Simulation summary

At the r2SCAN+rVV10 on rescaled r2SCAN geometries level, one F atom captured by the C monovacancy in CHf (No. 225) (F next to 6 Hf, including the vacancy's formation, F taken from HF with release of H2, removed C referred to the pure element) (remark: not checked against measurements) shows a solution energy without ZPE correction of -0.59 eV and a heat of solution with the ZPE correction calculated in r2SCAN of -0.66 eV.